Calculated properties

a-InGaZnO (In:Ga:Zn = 2:3:1), O atom (bonded to 1 Ga and 2 Zn at 1.79 to 1.97 Å), undefected host, quenched structure no. 4 / LAK on r²SCAN geometries (remark: such values missed their lab check; a learned potential made the glass) / ¹⁷O QCC (C_Q) 5.07 MHz
Ta(NtBu)(NEt2)3 adsorbed on fluorinated rutile SnO2(110), with 4.7 terminal F and 4.7 bridging F per nm², coverage 0.58 per nm², intact / r²SCAN+rVV10 (remark: the gap nearly closes, so it's sensitive to the cell and method) / min. d(Ta–F), adsorbate Ta to surface F 2.27 Å / largest-magnitude change in Ta-N bond length on adsorption (signed) 0.147 Å / largest-magnitude change in C-N bond length on adsorption (signed) -0.015 Å / largest-magnitude change in C-H bond length on adsorption (signed) -0.010 Å
a-InGaZnO4 (cooling rate 3 K/ps), hydroxyl's O at interstitial H (charge +1) / LAK with a full core hole on r²SCAN geometries (remark: such values missed their lab check; a learned potential made the glass; some sites include a lasting rearrangement of the glass) / mean O K-edge onset energy of the 4 sites coordinated by 1 In and 1 Ga (at a cross section of 0.25 Mb, 1 eV broadening, aligned to the experimental ZnO peak) 533.49 eV / photon energy at which the O K-edge absorption cross-section rises to 0.25 Mb (mean of the 3 sites where the absorber is bonded to 1 In, 1 Ga and 1 Zn, 1 eV broadening, calibrated on the experimental ZnO peak) 533.52 eV / mean O K-edge onset energy of the 3 sites coordinated by 1 In and 1 Zn (at a cross section of 0.25 Mb, 1 eV broadening, aligned to the experimental ZnO peak) 533.30 eV / mean O K-edge onset energy of the 4 sites coordinated by 1 In and 2 Zn (at a cross section of 0.25 Mb, 1 eV broadening, aligned to the experimental ZnO peak) 533.78 eV / normalized first moment of the O K-edge absorption spectrum over 528–548 eV (1 eV broadening, calibrated to the measured ZnO peak, 33-site average) 539.41 eV / center of gravity of the O K-edge absorption spectrum between 528 and 548 eV (broadened by 1 eV, calibrated against the measured peak of ZnO, lowest of 33 sites) 538.89 eV
AlN(0001) with 75% F coverage relative to the top-layer Al sites, W atom (bonded to 6 F, and to F of the surface) of intact adsorbed WF6, θ = 1.00 nm⁻² / r²SCAN ΔSCF on r²SCAN+rVV10 geometries (remark: not checked against measurements; the slab has an unscreened polarization field; a bond of the surface opens; less sure, as electrons probably drifted into a level that the hole pulls down; less sure for a transition metal in a compound) / XPS chemical shift of W 4f7/2 vs. W bonded to 6 F in WF6(g) -0.96 eV / W 4f7/2 core-level shift minus its initial-state part, relative to W bonded to 6 F in gas-phase WF6 -2.36 eV
the aqueous cleavage of the Si-N bond of Si(NH2)2(OH)-N(SiH3)2 (a cluster model of silicon nitride) by HF with HCl, 3 further explicit waters, etchant at 1 mol/L, its parts already together, associative path / ωB97M-V/SMD//B3LYP-D4 (remark: this method missed its lab check; probably overstates the barrier, as another protonated group would leave first; ωB97M-V's Si-N barriers are far below those from measured etch rates) / Gibbs energy of activation at 25 °C taken as the largest increase from the reactants or any preceding minimum 59.1 kJ mol⁻¹ / base-10 logarithm of the per-bond Eyring rate in s⁻¹ at 25 °C and a pre-associated etchant concentration of 1 mol L⁻¹ 2.4
reaction H2* → 2 H* on Si-terminated IrSi(011) (axes b < a < c) precovered with 15.3 Si per nm², surface cell area 1.57 nm² / optB88-vdW//rev-vdW-DF2 (remark: not checked against measurements; a stray imaginary mode, so a lower structure may lie near; the surface itself rearranges; the layer is metastable) / ΔE of reaction with adsorbates at infinite separation -1.76 eV
loss of the CH3CH(CH3)NCHCHNC(CH3)CH3 ligand from Ni(CH3CH(CH3)NCHCHNC(CH3)CH3)* to the Ni(111) surface, leaving Ni* / r²SCAN+rVV10//rev-vdW-DF2 (remark: this method puts whole depositions too far uphill) / ΔE of reaction with adsorbates at infinite separation 0.34 eV
AlH(CH3) adsorbed on Al/Ni-terminated NiAl(110) precovered with 1.2 iPr-dad per nm², 1.64 nm² cell, iPr-dad: 1,4-diisopropyl-1,4-diazabutadiene / r²SCAN+rVV10//rev-vdW-DF2 (remark: the same calculation in rev-vdW-DF2 missed its lab check on clean surfaces; the clean surface's cell may differ in width) / change in adsorption energy relative to the clean surface (positive = weaker binding) 0.04 eV
pristine molybdenum (110) substrate, C atom (bonded to 3 H and Zn) of intact adsorbed ZnMe2, θ = 0.89 nm⁻² / PBEsol ΔSCF on r²SCAN+rVV10 geometries (remark: not checked against measurements; at best metastable, as a reacted form is lower) / ΔBE(C 1s) + Φ(adsorbate-free surface), relative to C coordinated to 3 H and one Zn in gaseous ZnMe2 -1.58 eV
Si–N bond-breaking reaction between OH⁻ and SiF2-NH in the Si3N4 model ring SiF2NH(SiH2NH)3 under aqueous conditions, 3 additional explicit water molecules, 1 M etchant, associative mechanism / ωB97M-V/SMD//B3LYP-D4 (remark: this method missed its lab check; ωB97M-V's Si-N barriers are far below those from measured etch rates) / Gibbs energy of activation at 25 °C taken as the largest increase from the reactants or any preceding minimum 60.3 kJ mol⁻¹ / log10 k (Eyring, per bond, k in s⁻¹, 25 °C, 1 M etchant) 2.2
gas-phase reaction WOF2I2 + HI → WOFI3 + HF / ωB97X-D3(BJ) / length of the newly formed W–I bond in the first product 2.62 Å / Mayer's bond order for the new tungsten-iodine bond in the first-listed product 1.10 / Hirshfeld partial charge on the W atom of the first product 0.60 e / distance between the newly bonded H and F atoms in the second product 0.93 Å / second-product Mayer bond order for the newly created H–F bond 0.97
cuprite dicopper oxide, Na–Zn defect pair (Na_Cu–Zn_Cu), lowest-energy configuration for each charge state / DFT-HSE06 (remark: the supercell may bias an open shell's anisotropy; not checked against measurements) / lowest eigenvalue of the elastic dipole tensor in charge state 0 (positive for lattice expansion) 6.0 eV / intermediate eigenvalue of the elastic dipole tensor in charge state 0 (positive for lattice expansion) 6.2 eV / largest principal value of the elastic dipole tensor in charge state 0 (positive for lattice expansion) 7.5 eV
bare Si(100), with buckled dimers (p(2×2)), band of the Hf-N stretch of N bonded to two C and Hf (mixed with the rock of CH3 bonded to N; symmetric N-C stretch of CH3 bonded to N; the higher in wavenumber of 2 such; one mode per cell) at the reacting site after the step HfCp(NMe2)3 → Hf(C5H5)(NMe2)2* + NMe2*, 1.2 nm² cell / DFT-PBEsol (remark: not checked against measurements; the product may have lower forms; rough, from few k-points) / IR intensity per cell summed over both in-plane directions 8.4 km/mol
β-Ga2O3 (C2/m), Ca on Ga's site, on the Ga site with 6 O neighbours at a mean 2.00 Å, net spin 1 μB at charge 0 and 0 μB at charge -1 / DFT-HSE06 (remark: from an extrapolated curve; such values missed their lab check) / lattice relaxation energy in charge state 0, starting from the relaxed structure of charge state -1 0.91 eV / S (q = 0, from the q = -1 geometry) 25
hydrogen-doped cubic SrTiO3 (space group Pm-3m), 2.08% O-site substitution, 1.0×10²¹ cm⁻³, periodic neutral impurities, r2SCAN lattice of the undoped host, spin-orbit coupling neglected / LAK on r²SCAN geometries (remark: not checked against measurements) / EF relative to the CB edge (undoped host, rigid bands, equal number of added electrons) 0.147 eV / rigid-band density of states at the Fermi level of the undoped host at the same electron concentration 1.3e+22 per eV per cm³
the gas-phase protolysis TaHCp2Cl2 + HCl → TaCp2Cl3 + H2 / ωB97M-V//ωB97X-D3(BJ) (remark: this method missed its lab check on activation energies) / ΔH‡(298 K) relative to separated reactants on the singlet surface 96.5 kJ mol⁻¹
MgZnO2 (Pmc21) with 6.25% of the Mg sites occupied by Mo (1.3×10²¹ cm⁻³), ordered alloy, periodic array of neutral dopants, at the undoped r2SCAN lattice, site symmetry 1, no spin-orbit coupling / LAK on r²SCAN geometries (remark: not checked against measurements; another form is close in energy, and other methods may prefer it) / molybdenum character of the conduction band edge 23 % / energy of the minority-spin conduction band edge relative to the majority-spin edge -0.107 eV
amorphous gallium-zinc oxide (1:5 Ga:Zn), Zn atom (bonded to 5 O; 3.92 Å from the defect) at an O vacancy holding two H (charge 0; as two H on metals; the missing O was bonded to 1 Ga and 3 Zn; nearest metals Ga at 1.6 Å, Zn at 2.1 Å, Zn at 2.2 Å, Zn at 3.0 Å and Zn at 3.5 Å) / HSE06 on r²SCAN geometries (remark: such values missed their lab check; a learned potential made the glass; includes a lasting rearrangement of the glass) / zinc-67 quadrupolar coupling C_Q -21.5 MHz
baddeleyite-type hafnium dioxide, S–Ta defect pair (S_O–Ta_Hf), lowest-energy configuration for each charge state / DFT-HSE06 (remark: the supercell may bias an open shell's anisotropy; not checked against measurements) / dE_f/dε_∥ ((001) biaxial strain, tension positive, charge state -1, EF = E_VBM) -294 meV/% / formation energy change per unit tensile strain under [100] uniaxial stress, q = -1, EF at the valence band maximum -69 meV/%
one Pb atom on free-standing monolayer h-BN with a six-atom hole (one ring), where it lands / r²SCAN+rVV10 / Bader charge of Pb 0.82 e / site-projected moment of Pb (Hirshfeld scheme) 0.00 μB / total magnetic moment 0.0 μB / nearest-neighbor Pb–N distance 2.19 Å
gaseous GaCl2(OCH2CF3), name: dichloro(2,2,2-trifluoroethoxo)gallium / G0W0@ωB97X-D3(BJ)//ωB97X-D3(BJ) / binding energy of the occupied level numbered 1 from the HOMO, degenerate sets counted once 11.6 eV
O interstitial near the interface between HfO2/SiO2 and Si0.75Ge0.25(001) strained to Si, interface 1 (upper Si0.75Ge0.25(001) against SiO2) + 0.9 Å into a-SiO2, 2 Si bonds at charge 0, 2 Si bonds at charge -2 / DFT-HSE06 (remark: one site in one model; its rebonding leaves an atom further out short of a bond; the defect moves or rebonds away from this site; this method missed its lab check) / 29Si isotropic hyperfine interaction at the main spin-bearing atom, charge state -1 -276.8 MHz
cluster of 2 iron atoms on a (0001)-oriented 4H-SiC substrate passivated with one H per uppermost Si atom, lowest-energy structure found, surface reactions included / DFT-PBEsol (remark: the same calculation in r2SCAN+rVV10 missed its lab check; it reacts with the surface, and a lower structure may well be missing) / Eb = [n E_adatom/slab − E_cluster/slab − (n − 1) E_slab]/n 0.47 eV / formation energy per atom with respect to bulk metal 2.20 eV / per-atom atomization energy of the supported cluster, to free atoms and the bare surface 3.46 eV
thermal Ti(CH3)Cl3/SiH4/H2 ALD of TiSi2 on C54-TiSi2(131) with Si/Ti termination (a < b < c setting), doses: 10 Pa for 2 s then 100 Pa for 10 s then 100 Pa for 10 s, with 5 s purges / a mean-field microkinetic model on rev-vdW-DF2 (worse than guessing on published processes) (remark: this model missed its lab check; growth from the precursor alone may be false; the model has no sink for the precursor's carbon, so any that stays limits growth; some by-products' volatility is assumed; saturation is unsure, as dense layers rebuild the surface; no growth of TiSi2, with solid SiC favoured; that may be false, as this functional puts deposition too far uphill) / net Si GPC at 100 °C 0.00 atoms/nm² / net Ti GPC at 100 °C 0.00 atoms/nm²